DFT results

Zr6SnSb [Amm2]
functional: r2SCAN
V_zz at the Sn nucleus: 1.97 ×10²¹ V/m²
(V_xx − V_yy)/V_zz at the Sn site: 0.52
V_zz at the Sb nucleus: 3.42 ×10²¹ V/m²
(V_xx − V_yy)/V_zz at the Sb site: 0.15
magnitude of the Sb quadrupole coupling constant: 44.9 MHz
highest-frequency Sb NQR line: 13.4 MHz

LiTlTcCl6 [P-31c]
functional: r²SCAN+rVV10
V_zz at the Li nucleus: 0.009 ×10²¹ V/m²
(V_xx − V_yy)/V_zz at the Li site: 0.05
magnitude of the Li quadrupole coupling constant: 0.0089 MHz
highest-frequency Li NQR line: 0.0045 MHz
V_zz at the Tl nucleus: -6.77 ×10²¹ V/m²
(V_xx − V_yy)/V_zz at the Tl site: 0.02

Cs3MoS4 [Pnma]
functional: r²SCAN+rVV10
V_zz at the Mo nucleus: -9.32 ×10²¹ V/m²
(V_xx − V_yy)/V_zz at the Mo site: 0.02
magnitude of the Mo quadrupole coupling constant: 4.96 MHz
highest-frequency Mo NQR line: 1.49 MHz

VAl28 [I-43m]
functional: r2SCAN
V_zz at the V nucleus: 0.00 ×10²¹ V/m²

BaCaCu [Cmcm]
functional: r2SCAN
V_zz at the Ba nucleus: -5.06 ×10²¹ V/m²
(V_xx − V_yy)/V_zz at the Ba site: 0.01
magnitude of the Ba quadrupole coupling constant: 28.9 MHz
highest-frequency Ba NQR line: 14.4 MHz
V_zz at the Ca nucleus: 1.86 ×10²¹ V/m²
(V_xx − V_yy)/V_zz at the Ca site: 0.49

CsPaH2Br8 [P-1]
functional: r²SCAN+rVV10
V_zz at the Cs nucleus: -1.49 ×10²¹ V/m²
(V_xx − V_yy)/V_zz at the Cs site: 0.81
magnitude of the Cs quadrupole coupling constant: 0.123 MHz
highest-frequency Cs NQR line: 0.025 MHz
V_zz at the Pa nucleus: -3.68 ×10²¹ V/m²
(V_xx − V_yy)/V_zz at the Pa site: 0.94

Rb3ScTa2O8 [P-3m1]
functional: r2SCAN
V_zz at the Sc nucleus: -0.36 ×10²¹ V/m²
(V_xx − V_yy)/V_zz at the Sc site: 0.00
magnitude of the Sc quadrupole coupling constant: 1.90 MHz
highest-frequency Sc NQR line: 0.406 MHz
V_zz at the Ta nucleus: -6.79 ×10²¹ V/m²
(V_xx − V_yy)/V_zz at the Ta site: 0.00

BaSrOTe [Cmcm]
functional: r²SCAN+rVV10
V_zz at the Ba nucleus: -23.4 ×10²¹ V/m²
(V_xx − V_yy)/V_zz at the Ba site: 0.57
magnitude of the Ba quadrupole coupling constant: 134 MHz
highest-frequency Ba NQR line: 70.4 MHz
V_zz at the Sr nucleus: -18.7 ×10²¹ V/m²
(V_xx − V_yy)/V_zz at the Sr site: 0.12

FePd9Au2 [P4/mmm]
functional: r2SCAN
V_zz at the Fe nucleus: -1.03 ×10²¹ V/m²
(V_xx − V_yy)/V_zz at the Fe site: 0.00

KBiP2Se6 [P21]
functional: r²SCAN+rVV10
V_zz at the K nucleus: -0.28 ×10²¹ V/m²
(V_xx − V_yy)/V_zz at the K site: 0.83
magnitude of the K quadrupole coupling constant: 0.404 MHz
highest-frequency K NQR line: 0.224 MHz
V_zz at the Bi nucleus: -8.74 ×10²¹ V/m²
(V_xx − V_yy)/V_zz at the Bi site: 0.70

Sc6Ag5In [Cmmm]
functional: r2SCAN
V_zz at the In nucleus: -1.93 ×10²¹ V/m²
(V_xx − V_yy)/V_zz at the In site: 0.35
magnitude of the In quadrupole coupling constant: 36.0 MHz
highest-frequency In NQR line: 5.93 MHz

Ni8SbAs2 [C2/m]
functional: r2SCAN
V_zz at the Sb nucleus: 13.6 ×10²¹ V/m²
(V_xx − V_yy)/V_zz at the Sb site: 0.40
magnitude of the Sb quadrupole coupling constant: 179 MHz
highest-frequency Sb NQR line: 52.1 MHz
V_zz at the As nucleus: -9.90 ×10²¹ V/m²
(V_xx − V_yy)/V_zz at the As site: 0.60